Simulation summary

When the (110) surface of zinc blende (F-43m) GaN (Δμ(H2O) = -1.5 eV vs. the isolated molecule at 0 K, lowest surface-energy termination found) is calculated with r2SCAN+rVV10 (remark: this method missed its lab check), the surface energy γ is 1.34 J m-2.